DFT results

HSE06 gives a Sn substitutional on Mg (SnMg) in Sr₂MgAg [P4/mmm, no. 123] (1 out of 8) (remark: doubtful: it includes the strain energy of another functional's geometry) a substitution energy of -1.6 eV.

AM05 gives a W substitutional on Mo (WMo) in NbMoCr₄ [F-43m, no. 216] (1 out of 4) a density of states within about 0.4 eV of the Fermi level of 1.290 states/eV per atom.

r2SCAN+rVV10 predicts that an In substitutional on Sn (InSn) (site 2 of 2) in Hf₃Sn₂S₅Se₅ [P3m1, no. 156] (1 out of 6) has a substitution energy of 0.3 eV.

HSE06 predicts that a Ga substitutional on Ge (GaGe) in ZnInGeN₃ [P2₁, no. 4] (1 out of 6) (remark: doubtful: a missing or small moment may come from starting with too little spin, or none) has a calculated widest gap near the Fermi level of 1.954 eV and a calculated gap between filled and empty levels of 0.000 eV.

r2SCAN predicts that Ru substituting for Sn in SnS2 [I41/amd] (1 in 8) has a calculated widest gap near the Fermi level of 0.685 eV and a calculated gap between filled and empty levels of 0.085 eV. In experiments on undoped SnS2 (berndtite, P-3m1), the band gap is 2.1 eV.

PBEsol gives EuIn₄ [C2/m, no. 12] a calculated band gap of 0.0 eV.

HSE06 predicts that a Cl substitutional on C (ClC) in Al₄CO₄ [Cmc2₁, no. 36] (1 out of 4) has a substitution energy of 3.4 eV.

PET-MAD-S 1.6 (machine-learned potential) predicts that HfPtPd2 [Cmcm] has a formation energy of -1.0 eV per atom.

PBEsol predicts that Cd₃AlGa₂Bi₃Te₃ [Cm, no. 8] has a volume of 33 Å³ per atom.

r2SCAN predicts that a Bi substitutional on Co (BiCo) in B2 TiCo [Pm-3m, no. 221] (1 out of 16) (remark: doubtful: two programs disagree under PBEsol) has a net spin moment of the cell of 15.91 μB.

r2SCAN+SOC predicts that a Re substitutional on Mo (ReMo) (6-fold site) in Mo₃C₂Si [P6₃/mmc, no. 194] (1 out of 24) (remark: doubtful: it includes the strain energy of another functional's geometry) has a substitution energy of 1.7 eV.

HSE06 predicts that a substitutional Br atom (BrGe) in 2H-Ge (1 out of 48) (remark: doubtful: it includes the strain energy of another functional's geometry) has a substitution energy of 3.0 eV.

HSE06 predicts that a (10-10) film of La₃CoAl₃Si₂ (approximately 12 Å thick, indexed in the ordered unit cell, with Sc on the outermost La sites) has a density of states within about 0.2 eV of the Fermi level of 0.420 states/eV per atom.

r2SCAN+rVV10 predicts that the CaMgGe (100) surface [P4/nmm, no. 129] (13.1 Å thick film) has an ionization energy of 3.4 eV.

PBEsol+SOC gives the TiMn₂Ga₅ (100) surface [I4/mmm, no. 139] (3.8 Å thick film) a surface energy of 1.7 J/m².

MACE-MPA-0 (machine-learned potential) gives Y3PdZn2 [P4/mmm] a volume of 23 Å³ per atom.

PBEsol predicts that Th2Tl2Au2SeS5 [Amm2] has an onset of strong absorption (10 per μm) of 2.159 eV, a reflectance at 589 nm of 36.12 %, a refractive index at 589 nm of 3.974, an extinction coefficient at 589 nm of 0.378, a refractive index at 193 nm of 1.911 and an extinction coefficient at 193 nm of 1.794.

HSE06 gives Al substituting for In (site 2 of 2) in Mg12RhIn3 [P4/mmm] (16.7% Al) a density of states within about 0.4 eV of the Fermi level of 0.378 states/eV per atom.

r2SCAN predicts that Ga substituting for Cu (site 1 of 2) in kesterite Cu2ZnGeS4 [I-4] (1 in 8) has a reflectance at 589 nm of 24.69 %, a refractive index at 589 nm of 2.799, a refractive index at 193 nm of 2.644 and an extinction coefficient at 193 nm of 1.686.

PBEsol gives a neutral native Pd interstitial (Pdᵢ) in SrPd₂Bi [R-3m, no. 166] (32 atoms per supercell, pure elements as reference) a formation energy of -0.3 eV.

PBEsol gives an Al substitutional on In (AlIn) in Ti₅In₃ [P6₃/mcm, no. 193] (1 out of 12) a density of states within about 0.4 eV of the Fermi level of 1.196 states/eV per atom.

HSE06 gives Ca₂Zn₃GaGe₄ [C222, no. 21] a density of states within about 0.4 eV of the Fermi level of 0.179 states/eV per atom.

HSE12 predicts that the BeHgS₂ (11-20) surface [R3m, no. 160] (7.5 Å thick film) has a calculated band gap of 3.0 eV.

PET-OMat-S (machine-learned potential) predicts that Ta2Rh3 [Fdd2] has a formation energy of -0.5 eV per atom.